First-principles data

crystal  symmetry  system  functional  remark  magnetization M [μB/atom]
Fe6PtCo  P4/mmm  +3% biaxial strain in the (110) plane  PW91  -  2.26
Li<sub>3</sub>Ni<sub>3</sub>O<sub>8</sub>Te  R-3m  -  DFT (PBEsol)  -  0.33
GdPdAl3  Cmmm  -  PBE+U  -  0.00
O<sub>5</sub>Sr<sub>3</sub>V  I4/mcm  -  r2SCAN meta-GGA  -  0.00
VBrCl  Cm  +0.5% uniaxial strain along [100]  optB88-vdW  -  0.00
NbS<sub>8</sub>Ti<sub>2</sub>V  Pmmm  applied [010]–[100] shear of +1.5%  AM05  -  0.00
NiO<sub>6</sub>Sr<sub>2</sub>Te  P4/mcc  -  DFT (PBE)  not the ground state  0.15
AlCr<sub>4</sub>S<sub>8</sub>  F-43m  -  DFT (PBEsol)  -  0.08
MoReS<sub>2</sub>Se<sub>2</sub>  P-6m2  -  PBE+D3(BJ)  -  0.07
CoRb<sub>2</sub>Se<sub>2</sub>  Ibam  -  DFT (PBE)  not the ground state  0.60
Fe<sub>3</sub>Ge<sub>5</sub>HfMn<sub>3</sub>Si  P2  -1.6% isotropic strain within the (100) plane  DFT (PBEsol)  -  0.69
Fe<sub>2</sub>MnPd  P3m1  +2% isotropic strain within the (0001) plane  DFT (PBEsol)  not the ground state; doubtful  0.51
Ni<sub>3</sub>O<sub>8</sub>Pb<sub>2</sub>Zr<sub>2</sub>  I4/mmm  -  DFT (PBEsol)  -  0.02
Co<sub>2</sub>Cs<sub>5</sub>FeO<sub>6</sub>  I-42d  -  PBE+U  -  0.07
S<sub>2</sub>SeTeV<sub>2</sub>  P3m1  constrained to the Mo<sub>2</sub>S<sub>2</sub>SeTe lattice  DFT (PBE)  -  0.30
LaPrZn6Si4  P6/mmm  -1.2% biaxial strain in the (0001) plane  DFT (PBEsol)  -  0.19